Computed values

r2SCAN+rVV10 on r2SCAN geometries run on extra Co atom in amorphous SiO2 with one OH group per six Si, midgap Fermi level (remark: not checked against measurements; the glass is a bond-switching model) finished: stable charge state q = 0.00 e
HISS run on monoclinic HfO2 (P21/c), Sr_Hf-V_O associate, 3-fold Hf-coordinated O site, mean distance 2.08 Å, total magnetic moment 0 μB for q = +2 and 1 μB for q = +1, metastable configuration for q = +1 (remark: one charge is never the lowest (negative U); such values missed their lab check) finished: vertical transition energy for radiative electron capture, initial charge state +2 = 0.69 eV, E_abs for electron photoemission to the conduction band from q = +1 (vertical) = 3.50 eV